Q: What does DFT (r2SCAN) give for Ge at the Cu(111)/TiN(111) coincidence interface with Ti-terminated TiN (lowest-energy site, one solute atom per 0.66 nm², 4:3 surface unit cell match, twist angle 30°, TiN strain -2.4% and -2.4%) (remark: an idealized interface, with no sites tried inside the TiN)?
A: The shortest Ge-Cu distance from the solute is 2.41 Å, the shortest Ge-Ti distance from the solute is 2.74 Å, the Bader charge of the Ge solute is -0.55 e, the Hirshfeld magnetic moment of the Ge solute is 0.00 μB and the Voronoi volume of the Ge solute is 12.5 Å³.